compound  space group  theory  ρ × λ (directional average) [10⁻¹⁶ Ω m²]  (ρλ)_ab [10⁻¹⁶ Ω m²]  bulk resistivity × MFP, c direction [10⁻¹⁶ Ω m²]  Poisson's ratio (Voigt–Reuss–Hill average)  longitudinal wave velocity of the polycrystalline aggregate [km/s]  polycrystalline transverse sound velocity [km/s]
CaYS2  R-3m, no. 166  GGA-PBEsol  16.44  14.57  22.11  0.235  6.272  3.692
Ba2MgCu  R3m, no. 160  GGA-PBEsol  21.18  18.57  29.48  0.366  2.206  1.014
YPd2Al  R-3m, no. 166  GGA-PBEsol  9.698  7.998  16.88  0.330  4.498  2.268
MgCu2In  P4/mmm, no. 123  GGA-PBEsol  9.656  10.32  8.549  0.335  4.367  2.174
LaPd2Al  R-3m, no. 166  GGA-PBEsol  12.48  10.20  22.63  0.342  4.197  2.055
ScRhPtIn  I-4m2, no. 119  GGA-PBEsol  15.37  52.76  6.360  0.318  4.749  2.452
YPt2Pd  P4/mmm, no. 123  GGA-PBEsol  11.44  10.78  13.05  0.311  4.412  2.310
BaAg2Sn  R-3m, no. 166  GGA-PBEsol  22.28  17.40  50.78  0.289  3.164  1.724